Simulation summary

With DFT-HSE06, we obtain for the (11-20) surface of mercury tin sulfide HgSnS [P3m1] (5.9 Å thick) a calculated smallest direct gap of 1.794 eV. With DFT-HSE06, we obtain for Os substituting for Fe in Ba3RuFe2O9 [P-3m1] (1 in 4) (remark: doubtful) a net spin moment of the cell of 18 μB and a largest spin moment on one atom of 4.210 μB. Calculations on the (010) surface of Ag2Nb3Se6Te [Amm2] (5.1 Å thick) with DFT-PBEsol yield a density of states within about 0.2 eV of the Fermi level of 0.444 states/eV per atom. With SevenNet-l3i5 (machine-learned potential), we obtain for the (010) surface of potassium lanthanum fluoride K3LaF6 [C2/m] (10.0 Å thick) a surface energy of 0.3 J/m2. With PBEsol+DMFT, we obtain for InFeGa intermetallic [Cmcm] a largest lasting moment of a d shell in the paramagnet of 0.644 μB, a largest instantaneous moment of a d shell of 1.818 μB and a mass enhancement of the quasiparticles of 1.658. Calculations on HfZrN2 [P321] with DFT-HSE06 (remark: doubtful: it includes the strain energy of another functional's geometry) yield an energy of formation of -1.6 eV/atom. Calculations on the (100) surface of Cs2VF4 [I4/mmm] (10.6 Å film) with r²SCAN+D3(BJ)-ATM (remark: not the ground state) yield a calculated band gap of 0.8 eV. Calculations on a Cd_Ge center in hafnium cobalt germanide Hf4Co7Ge6 [Im-3m] (doped with 8.33% cadmium) with HSE12s yield a density of states within about 0.4 eV of the Fermi level of 0.137 states/eV per atom. Calculations on the (100) surface of FeCo8 intermetallic [I4/mmm] (3.7 Å thick) with DFT-HSE06 yield a calculated band gap of 0.0 eV. Calculations on the (10-10) surface of Ti3W3Al2 intermetallic [R32] (6.1 Å thick) with HSEsol yield a calculated band gap of 0.0 eV. With DFT-PBEsol, we obtain for a Cu_La[0] center in lanthanum iridium copper phosphide La2Ir3CuP4 [P-4m2] (calculated in a cell of 30 atoms) a density of states within about 0.4 eV of the Fermi level of 0.420 states/eV per atom. Calculations on a Ti_V center (site 2 of 2) in V4AuC2S [P-6m2] (sublattice concentration 1/16) with DFT-PBEsol yield a substitution energy of -0.8 eV. With SOGGA, we obtain for the yttrium copper phosphide Y2Cu2P3 [P-1] a density of states within about 0.4 eV of the Fermi level of 0.163 states/eV per atom. With RPA@r²SCAN, we obtain for the copper tin oxide CuSnO2 [P4mm] (remark: doubtful: the cell and its end members may not have kept one structure) an energy of mixing from SnO and CuO in the P4/nmm structure of 49.99 meV/atom. Calculations on the strontium lanthanum oxide Sr2La2O5 [Cmce] with DFT-HSE06 yield a volume of 16 Å³/atom. With PET-MAD-S 1.6 (machine-learned potential), we obtain for a Cd_Al center in calcium copper aluminum sulfide CaCu2AlS4 [I-42m] (sublattice concentration 1/4) a substitution energy of 2.6 eV.